optB88-vdW//r2SCAN+rVV10 predicts that the reaction N-H* + HfCl4 → N-HfCl3* + HCl at a full inhibitor layer of butanal (bound by butanal → C4H8O*; 0.9 per nm²) on a-Si₃N₄ surface bearing 4.3 NH₂ groups and 4.3 NH groups per nm² (surface cell area 1.16 nm²) (remark: not checked against measurements; its edge-sharing tetrahedra may be unusually reactive; one patch of a glass that a learned potential made; the slab has a lower form) has an energy change of reaction from isolated reactants to adsorbed products of -1.19 eV and an overall reaction energy, separated reactants to separated products of -0.74 eV.